DFT results

r²SCAN+rVV10 predicts that LaBi2Cu2O4Se2 in I4/mmm has a real permittivity ε′ at 633 nm of 7.9 and an imaginary part of the dielectric function at 633 nm of 2.1. r²SCAN predicts that Ca₂AuSn in Amm2, no. 38 has a real permittivity ε′ at 633 nm of 0.69 and an imaginary part of the dielectric function at 633 nm of 16. r²SCAN predicts that YZrRu in P6̄2m, no. 189 has a real permittivity ε′ at 633 nm of 7.0 and an imaginary part of the dielectric function at 633 nm of 24. r²SCAN gives CaMg₂Ag₂Sn₂ in R3̄m, no. 166 a real permittivity ε′ at 633 nm of 8.7 and an imaginary part of the dielectric function at 633 nm of 21.